Calculated properties

WBa₃S₆ [Fm3̄m]; PET-OMat-S (machine-learned potential); formation energy: -1.23 eV/atom
Al₆Cu₄CoNi [P2/m]; LDA (remark: doubtful: it includes the strain energy of another functional's geometry); formation energy: -0.27 eV/atom